Formula; Symmetry; System; Functional; Remark; Result
V2RhPt3; Pmm2, No. 25; -; PBEsol; without LO-TO splitting; top zone-centre optical mode 244 1/cm
γ-TiAl; P4/mmm; Rh substituting for Ti, 12.5% Rh; PBEsol; -; electronic DOS in a window of about ±0.4 eV centered on the Fermi energy 0.905 states/eV per atom
B2 MnRh; -; Au_Rh center, 1-in-16 replacement; PBEsol; -; "cell length a 3.001 Å; ⟨d⟩ from the doped site to its 8 NNs 2.647 Å; volumetric strain based on volume per atom 1.365 %"
Nb5Ru3; P4/mmm, No. 123; neutral v_Ru center (site 1 of 2), Ru-rich limit, 32-atom supercell; r²SCAN+rVV10; doubtful: it includes the strain energy of another functional's geometry; formation enthalpy 2.6 eV
CaLa2AgAu5; Amm2; -; vdW-DF2; doubtful: it includes the strain energy of another functional's geometry; formation enthalpy -0.7 eV/atom
TiSn2S4Te2; Cm, No. 8; -; HSE06+D3(BJ); -; formation enthalpy -0.7 eV/atom
distrontium cuprate; Immm, No. 71; Br_O center (next to 1 Cu), 1-in-15 replacement; WC; doubtful: it includes the strain energy of another functional's geometry; substitutional energy 2.6 eV
Co2Pt3Ni; P-3, No. 147; -; r2SCAN; -; "electronic DOS in a window of about ±0.4 eV centered on the Fermi energy 0.903 states/eV per atom; spin polarization ratio near the Fermi energy -57.87 %; largest local spin magnetic moment μ_spin 2.092 μ_B"
(101)-oriented MgIn2Po4 surface; I-42m, No. 121; film thickness 11.4 Å; PET-MAD-S 1.6 (machine-learned potential); -; surface formation energy 0.3 J m⁻²
Ta2Nb2Ru; I4/mmm; -; rev-vdW-DF2; -; electronic DOS in a window of about ±0.4 eV centered on the Fermi energy 0.658 states/eV per atom
Cu3GeTe4; I-42m; -; r2SCAN; -; "cell length a 5.928 Å; c-axis length 11.92 Å"
La3Bi2Te; Immm, No. 71; neutral H_i center, supercell size: 30 atoms; r2SCAN; -; largest displacement magnitude among host-lattice atoms 0.249 Å